Computed values

At the PBEsol+U level, ZrTiHf2O8 in P-42m, tetragonal shows a calculated band gap Eg of 3.6 eV.
According to revPBE, ZrO2 in P4_2/nmc, tetragonal has an E_form of -3.3 eV/atom. When ZrO2 (phase not stated) is measured, the formation enthalpy is -258.2 kcal/mol (298 K).
According to DFT-PBE, Ge substituting for Hf (site 1 of 2) in ZrHf3O8 in P-4m2 (1 in 6) has a lattice constant a of 3.971 Å, a unit cell dimension c of 10.53 Å, an average bond length at the dopant site (6 nearest neighbors) of 1.959 Å and a volume change per atom of -2.888 %.
At the DFT-r2SCAN level, the (11-20) surface plane of B4 MgO (t_film = 6.6 Å) shows a surface energy γ of 1.5 J m⁻². Experimentally, MgO (Fm-3m) has a mean surface energy of 1 J/m² (298 K, in vacuum or inert gas).
According to DFT-PBEsol, 3C-SiC in F-43m, cubic has a calculated band gap Eg of 1.2 eV. Experimentally, it has a band gap of 2.39 eV (3C, 298 K).
According to DFT-PBEsol, a neutral V_Mo center in MoTi in Cmmm, orthorhombic (in the titanium-rich limit, using a cell of 32 atoms) has a formation energy E_f of 2.8 eV.
At the r²SCAN+D3(BJ) level, an ultrathin sheet of gray As (1 ML) shows an electron affinity χ of 3.7 eV.
According to DFT (LDA), a Pt_Ni center in NiRu in R-3m, rhombohedral (-0.8% (0001) biaxial strain ({111} of the parent cubic lattice), 25% Pt-doped) has a lattice constant a of 2.549 Å, a unit cell dimension c of 12.88 Å, an average bond length at the dopant site (12 nearest neighbors) of 2.576 Å and a volume change per atom of 3.788 %.
At the DFT-PBE level, the (100) surface plane of CuNiCoMo in I-4m2, tetragonal (t_film = 7.2 Å) shows a surface energy γ of 2.3 J m⁻².
According to DFT-PBE, S substituting for N in CrN in I4/mmm (1 in 16) has a DOS near EF (about ±0.4 eV) of 0.479 states/eV per atom, a spin polarization near the Fermi level of -4.13 %, a net spin magnetisation per cell of 3.058 μB and a largest atomic spin magnetic moment of 2.119 μB.
According to MACE-MPA-0 (machine-learned potential), PtIrSi2 in P2_1/m, monoclinic has an E_form of -0.7 eV/atom.
At the DFT-PBEsol level, a Ge_Al center (site 4 of 5) in Al5In3P8 in Cm, monoclinic (1 of 10 replaced) (remark: doubtful) shows an energy of substitution of 1.7 eV.